HSE06 hybrid DFT predicts that the Si$_\text{Y}$–V$_\text{Y}$ pair in C-type yttria (charge -1, spin 1/2, on the Y site with 6 O at a mean 2.28 Å and the Y site with 6 O at a mean 2.28 Å, about C1 symmetry, nucleus: Y with 6 O at 2.19 to 2.53 Å, 2.19 Å from the atom with the most spin) (remark: this charge is never the stable one; the isotropic part lacks core polarization) has an A$_{iso}$(⁸⁹Y) of 9.17 MHz and a ⁸⁹Y uniaxial hyperfine constant (A∥ − a$_{iso}$)/2 of 0.03 MHz.
RPBE gives a single Co adatom at a B step (with a triangular microfacet) of Os(0001) (remark: the same calculation in r2SCAN+rVV10 missed its lab check on barriers) an energy barrier for adatom hops across the upper terrace of 0.306 eV and an activation energy for adatom hopping along the foot of the step of 0.483 eV.
PBEsol on HSE06 geometries gives W$_\text{Al}$ in wurtzite aluminum nitride (charge -1, spin 2, about Cs symmetry, nucleus: N with 3 Al at 1.83 to 1.86 Å and 1 W at 2.16 Å, 2.16 Å from the atom with the most spin, mean of 2 alike) (remark: sensitive to the k-mesh) a ¹⁴N isotropic hyperfine coupling constant of 2.92 MHz, a dipolar hyperfine coupling T of ¹⁴N (A∥ = A$_{iso}$ + 2T) of -0.44 MHz and an integrated spin magnetization in the atom's Voronoi volume of 0.172 electrons.
HSE06 hybrid DFT predicts that the Sc$_\text{Hf}$–Ta$_\text{Hf}$ pair in orthorhombic hafnia (HfO$_2$) (Pca2$_1$, orthorhombic) (charge +1, spin 1/2, about C1 symmetry, nucleus: O with 1 Sc at 2.15 Å and 2 Hf at 2.24 Å, with the most spin) (remark: the electron may be partly the host's own) has an oxygen-17 hyperfine interaction tensor eigenvalue closest to zero of 74.3 MHz, an intermediate-magnitude principal value of the ¹⁷O hyperfine tensor of 75.3 MHz, a ¹⁷O A-tensor eigenvalue of largest magnitude of -292 MHz and a core correction A$_{1c}$ to the ¹⁷O Fermi-contact hyperfine coupling of 104 MHz.
ωB97M-V/SMD//B3LYP-D4 with 12 explicit outer waters predicts that aqueous [Pb(H2PO4)2(H2O)3] (roughly square pyramidal, singlet, ligand bound by 2 phosphoryl O, protonated at phosphoryl O ×4; ligand, in any protonation state: phosphate) has a total charge on the outer waters from IAO population analysis of 0.12 e.
LAK with a full core hole on r2SCAN geometries gives an O atom (neighbours Ga at 1.84 Å (which has 4 O), Ga at 1.89 Å (5 O), Ga at 2.22 Å (5 O); 3.43 Å from the defect) at an O vacancy (charge 0; the missing O was bonded to 3 Ga; nearest metals Ga at 1.5 Å, Ga at 1.6 Å, Ga at 2.6 Å, Ga at 3.5 Å and Zn at 3.5 Å) in amorphous mixed oxide of indium, gallium and zinc in the atomic proportions 1:4:1 (remark: such values missed their lab check; a learned potential made the glass) a defect-induced shift of the same atom's O K-edge onset of -0.65 eV and a shift in the center of gravity of the O K-edge absorption relative to the same atom without the defect of -0.12 eV.
DD-r2SCAN predicts that Te on O's site in wurtzite ZnO (P63mc) (net spin 0 μB at charge +4 and 1 μB at charge +3, in a metastable form at charge +3) (remark: the same atoms are lower as another defect; a lower electronic state was found; one charge is never the lowest (negative U); an unsure charge correction; one vibration describes it poorly; from an extrapolated curve; such barriers missed their lab check, and real ones can be far lower) has an E$_b$,n (classical, CC diagram, q = +4 before capture) of 0.93 eV.
r2SCAN meta-GGA predicts that vacancy-mediated migration of Si in hexagonal molybdenum phosphide (MoP) (P$\bar{6}$m2, hexagonal) (replacing molybdenum, with a molybdenum-site vacancy as its partner) (remark: this method missed its lab check; a structure wasn't relaxed in its final electronic state) has an E$_a$ for diffusion at constant c$_v$ of 2.84 eV.
rev-vdW-DF2 predicts that Si$_2$H$_6$* on CsCl-structured RuSi(110), Ru/Si-terminated, precovered with 12.3 F nm⁻² (A = 0.97 nm²) (remark: this method missed its lab check on clean surfaces; the surface itself rearranges; the layer rearranges into a lower form than its reference; an adsorbed state may be short-lived; it may split as it lands; an adsorbate has partly split; the layer has a lower arrangement that the search missed; may include a further rebuilding of the surface; it binds differently on the clean surface) has an E$_{ads}$ − E$_{ads}$(clean surface), positive if weaker of 2.38 eV.
ωB97X-D3(BJ) predicts that the transition state of the gas-phase protolysis Al(CH3CH(CH3)O)(CH3)(NH2) + NH3 → Al(CH3CH(CH3)O)(NH2)2 + CH4 (on the singlet surface) has a length of the forming H–C bond of 1.43 Å and a Mayer bond order of the forming H-C bond of 0.43.
ωB97M-V/SMD//B3LYP-D4 with 12 explicit outer waters predicts that the aqueous complexation of [Sn(NH$_2$OH)(H$_2$O)$_4$]²⁺ by NH$_2$OH yielding [Sn(NH$_2$OH)$_2$(H$_2$O)$_2$]²⁺ + 2 H$_2$O (ligand, in any protonation state: hydroxylamine) (remark: this method missed its lab check; the method's mean absolute error on like measurements is 2.5 log units) has a lg K for complex formation at 25 °C of 4.8 and a standard free energy of reaction (ΔG°_r, 25 °C) of -27.1 kJ/mol.
harmonic transition-state theory on RPBE//rev-vdW-DF2 gives Ni(CH$_2$CHCH$_2$)$_2$* dissociation to Ni(CH$_2$CHCH$_2$)* and CH$_2$CHCH$_2$* on Ni–Si-terminated NiSi(111) with an adlayer of 7.8 Ni atoms nm⁻² (A = 1.16 nm²) (remark: the barrier may be far too high, as the path may not begin at the reactant's lowest pose; may be too fast, as any rise to the separated fragments isn't counted) a log10 of the reaction probability per gas-surface collision at 300 °C of 0.0.